Calculated properties

According to PW91, Pb8Se3STe4 (R-3m) (remark: doubtful: it includes the strain energy of another functional's geometry) has a formation energy referenced to the R-3m phases of Pb2SeTe and Pb2STe of 1.953 meV/atom.